Calculated properties

## InGaO3 [R3m]
DFT (r2SCAN) results
enthalpy of formation: -1.96 eV/atom

## Ac5Th3Ti4N14 [P4mm]
DFT (r2SCAN) results
density: 9.03 g cm⁻³
energy relative to competing phases: -78 meV per atom
crystal binding energy relative to isolated atoms: 6.39 eV/atom
density of states at the Fermi energy: 0.07 per eV per atom

## CoSn3 (010) [Cmmm]
RPBE results
ΔE_C (RPBE): 2.94 eV

## TiCo6Ge6 (11-22) [P6/mmm]
DFT (r2SCAN) results
surface energy σ: 1.59 J m-2

## PbScTe2 [R-3m]
r2SCAN+rVV10 results
volume per atom: 30.5 A^3/atom

## SiSF2 (010) [Amm2]
r2SCAN+rVV10 results
ionization potential: 7.76 eV

## Mg2MnGeO6 [R3]
r2SCAN+U results
calculated bandgap energy: 2.97 eV

## BaLa2O4 [Fd-3m]
hybrid DFT (HSE06) results
enthalpy of formation: -3.25 eV/atom